Computed values

r²SCAN ΔSCF gives an In atom (neighbours O at 2.12, 2.13, 2.16, 2.35 and 2.48 Å; H at 1.88 Å; nearest metal Ga at 3.08 Å; 1.88 Å from the defect) at interstitial H (charge -1; as H on metal; nearest metals In at 1.9 Å, Ga at 2.0 Å, Zn at 2.6 Å, Ga at 3.1 Å and Zn at 3.4 Å) in amorphous InGaZnO4 (remark: not checked against measurements; a learned potential made the glass; usually not the lowest form at this charge; without the cell's charged background, about 0.2 eV higher per unit of positive charge) a ΔBE(In 3d) relative to the In mean in the defect-free film of -0.04 eV.